DFT results

According to vdW-DF, LaInPo2 (Amm2) has a formation energy of -0.93 eV per atom.